DFT results

[PBE0@PBE] GaPN2O (Cm), (010) surface, 8.8 Å film: electron affinity (EA) = 3.44 eV
[PBE+D3(BJ)] Sb2STe2 (R3m, no. 160), two-dimensional (2D) nanosheet, 1 ML (remark: doubtful): electron affinity (EA) = 3.94 eV
[HSE06@PBE] ordered Cd0.5Zn0.5Te (P3m1, no. 156), (11-20) face, slab thickness = 9.0 Å: electron affinity (EA) = 3.47 eV
[DFT (PBE)] MgCd2Zn3O6 (P31m, no. 157), (10-10) face, slab thickness = 5.1 Å: electron affinity (EA) = 4.33 eV
[PBE0@PBE] strontium carbonate (Pnma, no. 62), (110) face, slab thickness = 5.6 Å: electron affinity (EA) = 1.66 eV
[optB88-vdW] β-Si3N4 (P63/m), (0001) surface, 5.8 Å film: electron affinity (EA) = 4.00 eV [experiment: Si3N4 (amorphous): electron affinity 2 eV]
[DFT (PBE)] ordered AlTe0.5Se0.5, two-dimensional (2D) nanosheet (remark: doubtful): electron affinity (EA) = 3.61 eV
[r2SCAN meta-GGA] romarchite (tin(II) oxide), two-dimensional (2D) nanosheet, 3 layers thick: electron affinity (EA) = 3.77 eV [experiment: SnO (P4/nmm): electron affinity 3.8 eV (printed film about 4 nm thick, UPS)]
[PBEsol+U] Cs2AuCuO2 (C2/m, no. 12), (010) face, slab thickness = 5.8 Å: electron affinity (EA) = 0.55 eV
[r2SCAN+D3(BJ)] Ga4Se3S (Cm), sheet, 4 layers (remark: doubtful): electron affinity (EA) = 3.64 eV
[PW91] pyrite-type zinc disulfide, (001) face, slab thickness = 9.0 Å: electron affinity (EA) = 3.75 eV
[MS2] 3R-molybdenum(IV) selenide (R3m, no. 160), two-dimensional (2D) nanosheet, 1 ML: electron affinity (EA) = 3.96 eV